Simulation summary

| crystal | space group | measured | theory | remark | formation energy [eV/atom] |
|---|---|---|---|---|---|
| Sn3SSeTe | P3m1 | - | DFT-LDA | - | -0.4 |
| α-Ti3C2Si | - | - | DFT (PBEsol) | - | -0.9 |
| trigonal ordered SnS0.5Se0.75Te0.75 | #156 | - | vdW-DF-cx | doubtful: it relaxed to a cell whose proportions differ from the given one's by over 8% | -0.3 |
| B2 AuZn | #221 | formation enthalpy -46.1 kJ/mol, or -0.239 eV/atom (298 K) | DFT (PBE) | - | -0.3 |
| orthorhombic WNbO4 | #65 | - | DFT (PBE) | doubtful: it includes the strain energy of another functional's geometry | -2.2 |
| rhombohedral MnTi2HfO6 | #146 | - | DFT (PBEsol) | doubtful | -2.7 |
| trigonal Ti3W3Al2C4 | #156 | - | optB86b-vdW | - | -0.6 |
| rhombohedral BiAlO3 | - | - | DFT (PBEsol) | - | -2.2 |